Calculated properties

crystal  symmetry  system  method  remark  enthalpy of formation [eV/atom]
Ru2RhCo  P2/m  -  LDA  -  0.14
WReS3Te  P3m1  -  PET-OMat-S (machine-learned potential)  doubtful: it includes the strain energy of another functional's geometry  -0.41
TiWCN  R3m  -  PW91  doubtful: it includes the strain energy of another functional's geometry  -0.73
MgHg2S3  P3m1  -  LDA  -  -0.70
LaCrGe3  P6_3/mmc  FM  PBEsol  doubtful: it includes the strain energy of another functional's geometry  -0.50
ordered Hf0.75Zr0.25  Pmm2  -  MACE-MPA-0 (machine-learned potential)  -  0.00
ordered Ga0.25Al0.75N  Pmc2_1  Pmc21 ordered phase, 42% dissimilar pairs  LDA  doubtful: it includes the strain energy of another functional's geometry  -1.52
MnI2  -  two-dimensional structure  PBEsol  not the ground state  -0.56